HSE06 gives Y2C3N6 in C2/m a CBM effective mass of 0.79 m₀.
r2SCAN predicts that CaCd3Se2Te2 in P3m1 has a CBM effective mass of 0.16 m₀.
LDA gives GaAl7P2As6 in Pm (-2% biaxial strain in the (100) plane) a CBM effective mass of 0.32 m₀.
LDA+U gives C8H24N6NiO4 in P-1 (remark: doubtful) a CBM effective mass of 6.83 m₀.
PBEsol predicts that Sr4In6O12S in I-43m has a CBM effective mass of 0.44 m₀.
r2SCAN gives Y6ScAlN8 in P2/m (remark: doubtful) a CBM effective mass of 0.25 m₀.
PBEsol predicts that BaSBr in C2/m has a CBM effective mass of 0.65 m₀.
mBJ predicts that Li4Si2S5O in Cm (remark: doubtful) has a CBM effective mass of 0.81 m₀.
PBEsol gives MnZnGa4O8 in F-43m (+1% biaxial strain in the (111) plane) a CBM effective mass of 0.20 m₀.
LDA predicts that C6FI2N3O6 in C2 (remark: doubtful) has a CBM effective mass of 3.29 m₀.
PBEsol predicts that Mg2Cd3S3Se2 in Imm2 (-1% uniaxial strain along [001]) has a CBM effective mass of 0.15 m₀.
MS0 predicts that Li8SnSiO8 in Amm2 has a CBM effective mass of 0.69 m₀.
GAM predicts that InBiV2O8 in I-4 has a CBM effective mass of 1.55 m₀.
rev-vdW-DF2 gives VAsO5 in P4/nmm (remark: doubtful: two programs disagree under rev-vdW-DF2) a CBM effective mass of 1.73 m₀.
r2SCAN predicts that SrCu3InSe4 in Ama2 (on the lattice of SrCu3InS4) has a CBM effective mass of 0.19 m₀.
mBJ predicts that CS2 in Cmce has a CBM effective mass of 2.40 m₀.
r2SCAN+D3(BJ) gives C28H16N2 in C2/c (+2.4% shear strain between [010] and [001]) (remark: doubtful) a CBM effective mass of 4.14 m₀.
AM05 predicts that GeSiO4 in P-421m (-0.8% biaxial strain in the (001) plane) has a CBM effective mass of 0.37 m₀.
WC gives zinc blende BeSe in F-43m (-3% biaxial strain in the (111) plane) a CBM effective mass of 0.33 m₀.
HSE06+D3(BJ) predicts that C12H14Cl4N4O2Pt in P-1 (at 1.5 GPa) has a CBM effective mass of 3.17 m₀.
PBEsol gives Na3TaF8 in C2/c (+2% biaxial strain in the (100) plane) (remark: doubtful) a CBM effective mass of 6.64 m₀.
PBEsol gives Rb4HfS4 in I-42m a CBM effective mass of 0.58 m₀.
PBEsol predicts that SnGaBO4 in Pnma (remark: doubtful) has a CBM effective mass of 0.79 m₀.
TASK predicts that PbMg2As2O8 in R-3 has a CBM effective mass of 0.76 m₀.
r2SCAN+D3(BJ) gives C2HCl5 in Pnma a CBM effective mass of 1.80 m₀.
PBEsol predicts that MgAl2O4 in R3m (-3.6% uniaxial strain along [11-20]) has a CBM effective mass of 0.41 m₀.
PBEsol gives RbLiWO4 in P63 a CBM effective mass of 0.62 m₀.
rev-vdW-DF2 predicts that Se2S in P21 has a CBM effective mass of 0.38 m₀.
r2SCAN predicts that K2CdSnI6 in R3 (+1% biaxial strain in the (0001) plane) has a CBM effective mass of 0.37 m₀.
LDA gives C6H13ClN2 in Cmc21 a CBM effective mass of 1.26 m₀.
LDA predicts that GeBi4Se7 in P-3m1 has a CBM effective mass of 0.13 m₀.
rVV10 predicts that C6H18Si2S in C2/c has a CBM effective mass of 0.52 m₀.